First-principles data

According to DFT (PBEsol), the (100) surface of CoPtCu2 (I4/mmm) (7.3 Å film) has an average DOS within approximately ±0.2 eV of the Fermi level of 1.253 states/eV per atom, a spin polarization around the Fermi energy of -73.14 % and a largest atomic spin magnetic moment of 1.825 μB.
According to HSEsol, hexagonal tantalum disilicide has an average DOS within approximately ±0.2 eV of the Fermi level of 0.263 states/eV per atom.
At the hybrid DFT (HSE06) level, the (110) surface of SrInP (P4/nmm) (9.1 Å film) (remark: doubtful) shows an average DOS within approximately ±0.2 eV of the Fermi level of 0.192 states/eV per atom.
At the DFT-LDA level, the (0 1 0) surface of ZrCuSn (Pnma) (thickness t = 4.3 Å) shows an average DOS within approximately ±0.2 eV of the Fermi level of 0.792 states/eV per atom.
According to DFT (r2SCAN), the (1 1 0) surface of Mn₂AgAl₃ (P4/mmm) (thickness t = 7.8 Å) (remark: doubtful) has an average DOS within approximately ±0.2 eV of the Fermi level of 0.482 states/eV per atom.
According to DFT (r2SCAN), a sheet of W2ReS4Se2 (Cm) (1 layer) has an average DOS within approximately ±0.2 eV of the Fermi level of 0.510 states/eV per atom.
At the PBEsol+SOC level, the (1 0 0) surface of CoPt₃Ni₂ (C2/m) (thickness t = 19.4 Å) shows an average DOS within approximately ±0.2 eV of the Fermi level of 1.429 states/eV per atom, a largest atomic spin magnetic moment of 1.929 μB and a maximum on-site orbital magnetic moment (absolute value) of 0.125 μB.
According to v2-sregTM, the (1 1 0) surface of HfZrMoZn (F-43m) (thickness t = 9.3 Å) has an average DOS within approximately ±0.2 eV of the Fermi level of 0.913 states/eV per atom.
At the DFT (r2SCAN) level, the (1 0 0) surface of YRh₃P (I4mm) (thickness t = 3.9 Å) shows an average DOS within approximately ±0.2 eV of the Fermi level of 0.500 states/eV per atom.
At the HSE12s level, the (1 0 1) surface of CaPd₂Au₄ (I4/mmm) (thickness t = 12.7 Å) (remark: doubtful) shows an average DOS within approximately ±0.2 eV of the Fermi level of 0.202 states/eV per atom.
At the hybrid DFT (HSE06) level, the (0001) surface of CoNi₂Al₄ (R-3m) (thickness t = 6.5 Å) shows an average DOS within approximately ±0.2 eV of the Fermi level of 0.279 states/eV per atom.
At the WC level, the (10-10) surface of Mg6Pt2Ag (P-3m1) (11.9 Å film) shows an average DOS within approximately ±0.2 eV of the Fermi level of 0.357 states/eV per atom.
At the DFT-LDA level, Sc4FeGa3 (P4/mmm) shows an average DOS within approximately ±0.2 eV of the Fermi level of 0.417 states/eV per atom.
According to hybrid DFT (HSE06), the (0 0 1) surface of ScVSb (Pnma) (thickness t = 12.6 Å) has an average DOS within approximately ±0.2 eV of the Fermi level of 0.456 states/eV per atom.
At the DFT (r2SCAN) level, the (0001) surface of IrRh3Cu3 (P63/m) (6.5 Å film) shows an average DOS within approximately ±0.2 eV of the Fermi level of 1.109 states/eV per atom.
According to DFT (r2SCAN), Zr₃N₂ (Immm) has an average DOS within approximately ±0.2 eV of the Fermi level of 0.399 states/eV per atom.
According to hybrid DFT (HSE06), Au₄Ag₃ (Immm) has an average DOS within approximately ±0.2 eV of the Fermi level of 0.232 states/eV per atom.
According to DFT (r2SCAN), the (1 1 0) surface of PtAu₃ (Pmmm) (thickness t = 4.6 Å) has an average DOS within approximately ±0.2 eV of the Fermi level of 0.621 states/eV per atom.
At the BEEF-vdW level, the (1 1 0) surface of Sc₂RuNi (P4/mmm) (thickness t = 9.0 Å) shows an average DOS within approximately ±0.2 eV of the Fermi level of 0.786 states/eV per atom.
At the r²SCAN+D3(BJ) level, HfZr₂TiN₄ (C2/m) shows an average DOS within approximately ±0.2 eV of the Fermi level of 0.361 states/eV per atom.
According to v2-sregTM, the (1 0 0) surface of Y₂ScAu (Imm2) (thickness t = 10.7 Å) has an average DOS within approximately ±0.2 eV of the Fermi level of 1.243 states/eV per atom.
At the vdW-DF-cx level, a (10-10) film of MnNi₅ (~7 Å thick ({11-20} of the parent hexagonal lattice), outermost Ni replaced by Co) shows an average DOS within approximately ±0.2 eV of the Fermi level of 1.266 states/eV per atom, a spin polarization around the Fermi energy of -57.50 % and a largest atomic spin magnetic moment of 2.979 μB.
At the DFT (r2SCAN) level, Heusler TiNi₂Ga shows an average DOS within approximately ±0.2 eV of the Fermi level of 0.792 states/eV per atom and a mean carrier speed at the Fermi energy of 2.911 10⁵ m/s.
According to hybrid DFT (HSE06), the (11-20) surface of Ca₄Ag₂InGa (R-3m) (thickness t = 7.8 Å) has an average DOS within approximately ±0.2 eV of the Fermi level of 0.578 states/eV per atom.